DFT (PBEsol) gives BeCdZnTe3 in P3m1 an elastic constant C13 of 30.55 GPa, an elastic constant C33 of 98.19 GPa, an elastic constant C44 of 19.11 GPa, a VRH Poisson's ratio of 0.305, a longitudinal sound velocity vl (polycrystalline) of 3.712 km/s and a vt (polycrystal) of 1.967 km/s.
HSE06 hybrid DFT predicts that a Li substitutional on Zn (Li_Zn) in chalcopyrite zinc silicon nitride (1 in 8) (remark: doubtful: it includes the strain energy of another functional's geometry) has a substitution energy E_sub of 1.6 eV.
DFT (PBEsol) gives a ZrPdIn2(001) slab in No. 63 (6.9 Å film) an electronic density of states near the Fermi level (within about 0.2 eV) of 0.873 states/eV per atom.
HSE06 hybrid DFT gives a MgGaAs(001) slab in No. 5 (15.0 Å film) a work function φ of 3.3 eV.
r2SCAN meta-GGA predicts that a neutral vacancy on the Al sublattice (V_Al) (site 5 of 5) in Ga2Al5P5As2 in No. 8 (28-atom cell, from the pure elements) (remark: doubtful) has a formation enthalpy of 5.1 eV.
HSE06 hybrid DFT predicts that a Pt substitutional on Cu (Pt_Cu) in stannite CZGSe in No. 121 (1 in 8) (remark: doubtful: it includes the strain energy of another functional's geometry) has a substitution energy E_sub of 1.8 eV.
r2SCAN meta-GGA gives Ga substituting for B in AlB2-type ScB2 in P6/mmm (1 in 16) an electronic density of states near the Fermi level (within about 0.4 eV) of 0.290 states/eV per atom.
r2SCAN meta-GGA gives a Sc4Ag2ZnGa(11-20) slab in No. 166 (7.1 Å film) a work function φ of 3.9 eV.
DFT (PBEsol) predicts that Fe3SnGe in No. 166 has a compression modulus of 131 GPa.
WC gives RbAlS2 in No. 15 a median photon energy hν for optical transitions of 7.027 eV.
DFT (PBEsol) gives a Ca substitutional on Mn (Ca_Mn) in manganese distannide in No. 140 (25% Ca) a lattice constant a of 6.722 Å, a c of 5.651 Å, an average nearest-neighbor distance at the 10-coordinate dopant site of 3.045 Å and a relative change in mean atomic volume of 13.45 %.
r2SCAN+D4 gives a Cl substitutional on Se (Cl_Se) (site 4 of 4) in Se2F in No. 1 (12.5% Cl) (remark: doubtful) a total spin magnetic moment of the cell of 0.499 μ_B and a highest spin moment of any atom of 0.146 μ_B.